Calculated properties

We ran RPBE on beryllium interfacial diffusion at the coincidence-lattice interface of Rh(111) against Al-terminated Al₂O₃(0001) in its α phase (3:1 heterointerface supercell, azimuthal angle 30°, misfit strain of -2.2% and -2.2% accommodated in Al₂O₃) (remark: the same calculation in r2SCAN missed its lab check; an idealized interface; the cell's two interfaces act on each other across the thin layer) and found that its E_m(Be_i) along [-101], interstitial or interstitialcy is 1.43 eV and its E_m(Be_i) along [1-21], interstitial or interstitialcy is 1.43 eV.